Simulation summary

With r²SCAN, we obtain for Pb dopant on the Ge lattice site at the Shockley partial with 30° between its line and Burgers vector in germanium (Fd-3m, #227) (Burgers vector 1/6⟨112⟩, line along ⟨110⟩, glide plane (111), core structure: glide set, with its core atoms paired along the line, one defect per 16.1 Å of line) a distance between Pb and its closest neighboring atom at the core, charge 0 of 2.63 Å, a net atomic charge of Pb at the dislocation core from Löwdin population analysis, charge state 0 of 0.18 e, a distance from the dislocation core center to the most stable site, q = 0 of 3.3 Å and a percentage excess in Voronoi volume, in the pristine core, at its preferred site in charge state 0 of 5.8 %.